{"formula": "La2Zn3MnGe4", "sg": "P-4m2", "case": "neutral Mn interstitial, 30-atom cell, from the pure elements", "xc": "r²SCAN+rVV10", "remark": "doubtful: it includes the strain energy of another functional's geometry", "formation energy E_f [eV]": 2.13}
{"formula": "trinickel silicide", "sg": "Pm-3m, no. 221", "case": "substitutional lithium impurity at the nickel site, 1 in 24", "xc": "r²SCAN+rVV10", "ΔE_sub [eV]": 0.40}
{"formula": "Fe3Ir8", "sg": "C2/m, no. 12", "case": "(1 0 0) face, 4.1 Å film", "xc": "r²SCAN", "near-Fermi-level density of states (DOS, window half-width ≈ 0.2 eV) [states/eV per atom]": 1.118, "spin polarization near EF [%]": -4.39, "largest local magnetic moment (spin contribution) [μB]": 3.136}
{"formula": "Ag3Mg4Rh2", "sg": "P-3m1, no. 164", "case": "(10-10) face, 3.8 Å film", "xc": "PBEsol", "remark": "doubtful", "near-Fermi-level density of states (DOS, window half-width ≈ 0.2 eV) [states/eV per atom]": 0.404}
{"formula": "α-trigermanium tetranitride", "case": "substitutional manganese impurity at the germanium site (site 2 of 2), 1 in 12", "xc": "HISS", "remark": "doubtful", "calculated largest energy gap near the Fermi level [eV]": 2.262}
{"formula": "Au5Cu7", "sg": "C2/m", "case": "neutral Cu vacancy (site 3 of 4), 36-atom cell, Cu-rich", "xc": "PET-OMat-S (machine-learned potential)", "formation energy E_f [eV]": 0.74}
{"formula": "AlNbO6Pb2", "sg": "Fm-3m, no. 225", "xc": "r²SCAN", "calculated largest energy gap near the Fermi level [eV]": 2.952, "calculated energy of the lowest unoccupied state relative to the highest occupied state [eV]": 2.952}
{"formula": "DyGaPt", "sg": "Pnma, no. 62", "xc": "PET-OMat-S (machine-learned potential)", "mean atomic volume [Å3/atom]": 19.7}
{"formula": "MgRhCuSn", "sg": "F-43m", "xc": "SevenNet-l3i5 (machine-learned potential)", "mean atomic volume [Å3/atom]": 16.0}
{"formula": "BaFeH8Mg2", "sg": "P-3m1, no. 164", "case": "substitutional gallium impurity at the magnesium site, 1 in 6", "xc": "PBEsol", "calculated largest energy gap near the Fermi level [eV]": 1.305, "calculated energy of the lowest unoccupied state relative to the highest occupied state [eV]": 0.000}
{"formula": "SrCaN4", "sg": "C2", "case": "Ba substituting for Sr, 1 in 4", "xc": "HSE06", "ΔE_sub [eV]": 0.04}
{"formula": "LaLuO3", "sg": "P3m1", "case": "(11-20) surface, 3.7 Å film", "xc": "AM05", "E_vac − E_VBM [eV]": 4.25}
{"formula": "CoHfSi2Zr", "sg": "C2/m, no. 12", "case": "(0 1 0) face, 7.7 Å film", "xc": "r²SCAN", "specific surface energy [J/m²]": 2.62}
{"formula": "Cu3Ir", "sg": "P4/nmm, no. 129", "xc": "PET-OMat-S (machine-learned potential)", "bulk modulus B [GPa]": 172}
{"formula": "Au4Ca3La", "sg": "Im-3m, no. 229", "case": "neutral calcium interstitial, 32-atom cell", "xc": "WC", "near-Fermi-level density of states (DOS, window half-width ≈ 0.4 eV) [states/eV per atom]": 0.664}
{"formula": "Ga2Ni5Si", "sg": "I4/mmm, no. 139", "case": "(1 0 0) face, 9.1 Å film", "xc": "SevenNet-0 (machine-learned potential)", "specific surface energy [J/m²]": 1.34}
{"formula": "V3Ir", "sg": "Fm-3m", "case": "(110) surface, 8.4 Å film", "xc": "PBEsol", "specific surface energy [J/m²]": 3.03}
{"formula": "MgHg2Zn3Te6", "sg": "P3m1", "xc": "r²SCAN", "calculated largest energy gap near the Fermi level [eV]": 0.729, "calculated energy of the lowest unoccupied state relative to the highest occupied state [eV]": 0.729}
{"formula": "Ba3PtSr2", "case": "(100)-oriented film, about 9 Å thick (on the ordered crystal's own axes)", "xc": "HSE06", "near-Fermi-level density of states (DOS, window half-width ≈ 0.2 eV) [states/eV per atom]": 0.750}
{"formula": "Al4Co2TaTi", "sg": "Pmm2, no. 25", "xc": "PBEsol", "lattice parameter along the a axis [Å]": 2.886, "cell length b [Å]": 4.316, "c-axis lattice parameter [Å]": 8.933, "mass density [g/cm3]": 6.784, "mean nearest-neighbour distance [Å]": 2.494, "mean nearest-neighbour (NN) distance of aluminum for a coordination number of 12 [Å]": 2.747}
{"formula": "Ga5Ir6Ni", "case": "(001)-oriented film, about 13 Å thick ({110} on the underlying cubic axes)", "xc": "PBEsol+DMFT", "maximum long-time d-shell magnetic moment in the paramagnetic phase [μB]": 0.332, "largest instantaneous d-shell moment m_inst [μB]": 1.077, "quasiparticle mass enhancement factor m*/mb": 1.255}
{"formula": "AlCo3Zr2", "sg": "P63/mmc, no. 194", "case": "substitutional platinum impurity at the cobalt site, 16.7% Pt", "xc": "r²SCAN+SOC", "remark": "doubtful: the average over energy may be far from the value at the Fermi level itself, and can even change the other way", "near-Fermi-level density of states (DOS, window half-width ≈ 0.4 eV) [states/eV per atom]": 0.846}
{"formula": "zirconium(IV) oxide", "sg": "P42/nmc, no. 137", "case": "substitutional gallium impurity at the zirconium site, 1 in 8", "xc": "PBEsol", "lattice parameter along the a axis [Å]": 3.595, "c-axis lattice parameter [Å]": 5.084, "average bond length at the dopant site (4 nearest neighbors) [Å]": 1.886, "atomic volume change ΔΩ/Ω0 [%]": -1.239}
{"formula": "Bi2Hf2PdRu", "sg": "I-42d, no. 122", "xc": "PBEsol", "frequency of the lowest Γ-point optical mode (negative values denote imaginary frequencies) [cm^-1]": 78.10}
{"formula": "Ca3SbBr3", "sg": "Pm-3m", "xc": "r²SCAN", "orientationally averaged effective hole mass (harmonic average) [m_0]": 0.371, "median ħω of optical transitions [eV]": 5.597}
{"formula": "Cu5Al4", "sg": "I4/mmm", "xc": "PBEsol", "C33 [GPa]": 190.8, "C44 [GPa]": 44.24, "Poisson's ratio (Voigt–Reuss–Hill average)": 0.364, "aggregate compressional wave velocity VP [km s⁻¹]": 5.437, "transverse wave speed cT in a polycrystalline solid [km s⁻¹]": 2.516, "Debye temperature from elastic constants [K]": 360.5}
{"formula": "CoGeZr2", "sg": "P21/m, no. 11", "case": "(0 0 1) face, 13.7 Å film", "xc": "PBEsol", "vacuum work function [eV]": 2.99}
{"formula": "HgZn5Se2Te4", "sg": "P3", "case": "neutral Zn vacancy (next to 1 Se and 3 Te), 36-atom cell", "xc": "r²SCAN", "avg. 1NN radial relaxation around the defect (+ outward, − inward) [Å]": -0.187, "maximum change in position of a host atom [Å]": 0.242}
{"formula": "antiperovskite Ca3GeN", "case": "substitutional lead impurity at the germanium site, 1 in 8", "xc": "r²SCAN", "ΔE_sub [eV]": -0.31}
{"formula": "Pt2Se10Sn2Ta", "sg": "P-3m1, no. 164", "xc": "r²SCAN+D3(BJ)-ATM", "near-Fermi-level density of states (DOS, window half-width ≈ 0.4 eV) [states/eV per atom]": 0.193}
{"formula": "TmZnSn2", "sg": "P4/nmm", "case": "(101) surface, 4.0 Å film", "xc": "PBEsol", "mean nearest-neighbour distance [Å]": 2.830, "film thickness (nucleus to nucleus) [Å]": 2.708, "shortest interatomic distance [Å]": 2.730}
{"formula": "MgLa2Y", "sg": "C2/m", "xc": "r²SCAN+SOC", "near-Fermi-level density of states (DOS, window half-width ≈ 0.4 eV) [states/eV per atom]": 1.182}